Calculated properties

PdGeSe$_{4}$, 2D sheet / TASK / electron affinity (EA) 5.02 eV
CaBi2O4 in C2/m, (001) surface, 6.1 Å film / r2SCAN+rVV10 / electron affinity (EA) 3.08 eV
RbHgTlCl6 in P312, (11-20) surface, 10.2 Å film / r²SCAN / electron affinity (EA) 5.09 eV
SrCaTe$_{4}$ (100) surface in P4/nbm, 3.4 Å thin film / r²SCAN / electron affinity (EA) 3.81 eV
stibnite antimony trisulfide, 2D sheet, 1 ML / DFT-LDA / electron affinity (EA) 4.48 eV
CaMgF$_{4}$, thin (001)-oriented layer, slab thickness of about 8 Å, indexed in the ordered cell, F atoms nearest the surface replaced with Br / r²SCAN / electron affinity (EA) 2.18 eV
In$_{3}$SeF$_{7}$ in P3m1, 2D sheet, thickness of 2 layers / r2SCAN+D3(BJ) (remark: doubtful) / electron affinity (EA) 4.36 eV
In$_{4}$AlAs$_{5}$ (100) surface in I-4, 14.2 Å thin film / GGA-PBEsol / electron affinity (EA) 3.96 eV
MgZnO2 in P-4m2, (100) surface, 4.9 Å film / DFT-LDA / electron affinity (EA) 3.89 eV
aluminum niobate (001) surface in P2/c, 4.9 Å thin film / DFT-LDA / electron affinity (EA) 4.56 eV
K$_{2}$CdSiTe$_{4}$, thin (100)-oriented layer, slab thickness of about 13 Å, indexed in the ordered cell, Te atoms nearest the surface replaced with Se / GGA-PBEsol / electron affinity (EA) 3.71 eV
TaVO5 in P4/n, (100) surface, 6.8 Å film / WC / electron affinity (EA) 5.13 eV
BaMnP2S8 in P-3, (10-10) surface, 10.0 Å film / r2SCAN+rVV10 / electron affinity (EA) 5.32 eV
Ag3AsS4 in Pmn21, (100) surface, 7.7 Å film / r²SCAN / electron affinity (EA) 4.19 eV
Rb$_{2}$HOCl (010) surface in P2$_{1}$/m, 4.4 Å thin film / GGA-PBEsol / electron affinity (EA) 1.35 eV
GaAl$_{4}$P$_{4}$As (010) surface in Cm, 7.8 Å thin film / WC / electron affinity (EA) 4.18 eV
Sr$_{2}$ZnPAs (110) surface in Cmc2$_{1}$, 16.3 Å thin film / GGA-PBEsol / electron affinity (EA) 2.02 eV
SrHgPb (11-20) surface in P6$_{3}$mc, 10.0 Å thin film / mBEEF / electron affinity (EA) 3.40 eV
KO3I in P21/m, (100) surface, 8.3 Å film / SCAN / electron affinity (EA) 2.74 eV
Al$_{2}$CS (110) surface in I-42d, 10.6 Å thin film / WC / electron affinity (EA) 3.86 eV
W$_{2}$SeTe$_{3}$ in Cm, 2D sheet, thickness of 4 layers / r2SCAN+SOC (remark: doubtful) / electron affinity (EA) 3.54 eV
Mn2Ta2O7 in C2/m, (010) surface, 8.9 Å film / r2SCAN+rVV10 (remark: not the ground state) / electron affinity (EA) 2.98 eV
Mg2Cd3STe4 in Imm2, (100) surface, 6.7 Å film / r²SCAN / electron affinity (EA) 3.41 eV
AuAgBiSe$_{3}$ (010) surface in P2$_{1}$/m, 8.2 Å thin film / MS-B86bl / electron affinity (EA) 4.08 eV
NaBi$_{3}$O$_{4}$Br$_{2}$ (110) surface in Amm2, 5.9 Å thin film / r2SCAN+D4 / electron affinity (EA) 2.50 eV
Ba2AuO2Br in R-3m, (11-20) surface, 4.3 Å film / SCAN+rVV10 / electron affinity (EA) 1.03 eV
CuIrS$_{2}$ (100) surface in C2/m, 11.7 Å thin film / DFT-LDA / electron affinity (EA) 3.78 eV
RbNaSe (100) surface in P4/nmm, 7.2 Å thin film / MGGAC / electron affinity (EA) 1.44 eV
HfZr3S8 in R-3m, sheet, 3 layers / HSE12 / electron affinity (EA) 5.14 eV
Ra$_{2}$Sn (111) surface in Fm-3m, 19.6 Å thin film / r²SCAN / electron affinity (EA) 1.87 eV
HfZr$_{2}$S$_{3}$Se$_{3}$, 2D sheet / r2SCAN+D3(BJ) (remark: doubtful) / electron affinity (EA) 5.12 eV
Ca$_{2}$LuSbO$_{6}$ (11-20) surface in R-3, 11.4 Å thin film / optPBE-vdW / electron affinity (EA) 3.53 eV